First-principles data

transition-state theory on ωB97M-V//r2SCAN+rVV10 predicts that the reaction O-H* + Hf(MeCp)2Me(OMe) → O-Hf(MeCp)2Me* + MeOH (Hf(MeCp)2Me(OMe) = methoxo(methyl)bis(methylcyclopentadienyl)hafnium) at a full inhibitor layer of ethanol (bound by EtOH + OH* → C2H5O* + H2O; 5.9 per nm²) on amorphous HfO$_{2}$ with 6.7×10¹⁴ OH/cm² (1.19 nm² supercell, gas pressure 10 Pa) (remark: not checked against measurements; a surface atom is drawn up, over an unknown barrier; an unconfirmed saddle; one patch of a glass that a learned potential made; with estimated vibrations) has an activation energy for reaction out of the adsorbed state from the Arrhenius equation at 250 °C of 2.98 eV, a log10 k$_{fwd}$ (k$_{fwd}$ in s⁻¹, adsorbed reactant) at 250 °C of -17.9, a log10 k$_{r}$ (reverse reaction, k$_{r}$ in s⁻¹) at 250 °C of 4.3 and a lg of the reactive collision probability at the surface at 250 °C of -27.9.

transition-state theory on rev-vdW-DF2//r2SCAN+rVV10 predicts that the reaction O-H* + Hf(OiPr)4 → O-Hf(OiPr)3* + iPrOH (Hf(OiPr)4 = tetraisopropoxohafnium) on TiN(111), with a full layer of O in the places of the next N, and H on one O in three (1.62 nm² cell, gas at 10 Pa) (remark: this method missed its lab check on sticking probabilities; a lower path may exist) has an activation energy for reaction out of the adsorbed state from the Arrhenius equation at 250 °C of 0.10 eV, a log10 k$_{fwd}$ (k$_{fwd}$ in s⁻¹, adsorbed reactant) at 250 °C of 11.5 and a lg of the reactive collision probability at the surface at 250 °C of 0.0.

transition-state theory on r2SCAN+rVV10 gives the reaction [C6H5N]H* + Zr(NMe2)4 → [C6H5N]Zr(NMe2)3* + HNMe2 (Zr(NMe2)4 = tetrakis(dimethylamido)zirconium) at a full inhibitor layer of aniline (bound by aniline → C6H6N* + ½ H2; 2.7 per nm²) on bare (110) face of tungsten (1.48 nm² supercell, gas pressure 10 Pa) (remark: not checked against measurements; with estimated vibrations) an activation energy for reaction out of the adsorbed state from the Arrhenius equation at 250 °C of 0.68 eV, a log10 of the prefactor of the reaction from the adsorbed state in s⁻¹ at 250 °C of 8.0, a log10 k$_{fwd}$ (k$_{fwd}$ in s⁻¹, adsorbed reactant) at 250 °C of 1.4, a log10 k$_{r}$ (reverse reaction, k$_{r}$ in s⁻¹) at 250 °C of 3.5 and a lg of the reactive collision probability at the surface at 250 °C of -8.9.

transition-state theory on optB88-vdW//r2SCAN+rVV10 predicts that the reaction O-[C10H23Si]* + MoCl5 → O-MoCl4* + [C10H23Si]Cl at a full inhibitor layer of (dimethylamino)dimethyl(octyl)silane (bound by SiMe2(nOct)(NMe2) + H* → SiC10H23* + C2H7N; 2.8 per nm²) on amorphous SiO$_{2}$ with 4.1×10¹⁴ OH/cm² (1.45 nm² supercell, gas pressure 10 Pa) (remark: not checked against measurements; one patch of a glass that a learned potential made; the slab has a lower form; with estimated vibrations) has an activation energy for reaction out of the adsorbed state from the Arrhenius equation at 400 °C of 2.71 eV, a log10 k$_{fwd}$ (k$_{fwd}$ in s⁻¹, adsorbed reactant) at 400 °C of -8.1, a log10 k$_{r}$ (reverse reaction, k$_{r}$ in s⁻¹) at 400 °C of 5.7 and a lg of the reactive collision probability at the surface at 400 °C of -17.2.

transition-state theory on rev-vdW-DF2//r2SCAN+rVV10 gives the reaction Hf(NMe2)4 → C8H23HfN4* + H* (by C-H scission; Hf(NMe2)4 = tetrakis(dimethylamido)hafnium) at a full inhibitor layer of aniline (bound by aniline → C6H6N* + ½ H2; 3.9 per nm²), less one molecule per cell, on bare Cu(100) (1.01 nm² cell, gas at 10 Pa) (remark: not checked against measurements; from a constrained structure, not a true saddle; the inhibitors move aside, over an unknown barrier; with estimated vibrations) an activation energy for reaction out of the adsorbed state from the Arrhenius equation at 250 °C of 1.30 eV, a log10 k$_{fwd}$ (k$_{fwd}$ in s⁻¹, adsorbed reactant) at 250 °C of -2.6 and a lg of the reactive collision probability at the surface at 250 °C of -13.8.

transition-state theory on rev-vdW-DF2//r2SCAN+rVV10 predicts that the reaction Hf(NMe2)4 → C8H23HfN4* + H* (by C-H scission; Hf(NMe2)4 = tetrakis(dimethylamido)hafnium) at a full inhibitor layer of phenol (bound by phenol → C6H5O* + ½ H2; 2.5 per nm²), less one molecule per cell, on bare (0001) face of ruthenium (1.57 nm² supercell, gas pressure 10 Pa) (remark: not checked against measurements; an unconfirmed saddle; with estimated vibrations) has an activation energy for reaction out of the adsorbed state from the Arrhenius equation at 250 °C of 0.39 eV, a log10 k$_{fwd}$ (k$_{fwd}$ in s⁻¹, adsorbed reactant) at 250 °C of 4.9, a log10 k$_{r}$ (reverse reaction, k$_{r}$ in s⁻¹) at 250 °C of 6.7 and a lg of the reactive collision probability at the surface at 250 °C of -6.6.